ωB97X-D3(BJ) run on gaseous TaO(OH)3, name: trihydroxooxotantalum finished: minimum center–ligand bond length r(Ta–O) = 1.720 Å, maximum Ta–O distance (central atom to ligand) = 1.912 Å, smallest ∠(O–Ta–O) = 109 degrees, largest O–Ta–O bond angle = 110 degrees
ωB97X-D3(BJ) run on gaseous Ta(OH)3⁻, doublet, anion of: trihydroxotantalum (remark: the ion is at best metastable) finished: minimum center–ligand bond length r(Ta–O) = 1.957 Å, maximum Ta–O distance (central atom to ligand) = 1.985 Å, smallest ∠(O–Ta–O) = 112 degrees, largest O–Ta–O bond angle = 133 degrees
ωB97X-D3(BJ) run on gaseous Ta(O)H(OiPr)2, name: hydridodiisopropoxooxotantalum finished: minimum center–ligand bond length r(Ta–O) = 1.723 Å, maximum Ta–O distance (central atom to ligand) = 1.885 Å, distance from the tantalum centre to a ligand hydrogen atom = 1.797 Å, minimum bond angle θ(H–Ta–O) = 106 degrees, largest hydrogen–tantalum–oxygen bond angle = 109 degrees, smallest ∠(O–Ta–O) = 110 degrees
ωB97X-D3(BJ) run on gaseous TaO2I⁺, doublet, cation of: iododioxotantalum finished: minimum center–ligand bond length r(Ta–O) = 1.696 Å, maximum Ta–O distance (central atom to ligand) = 1.721 Å, distance between Ta and I = 2.704 Å, minimum bond angle θ(I–Ta–O) = 83 degrees, largest iodine–tantalum–oxygen bond angle = 104 degrees, bond angle ∠(O–Ta–O) = 105 degrees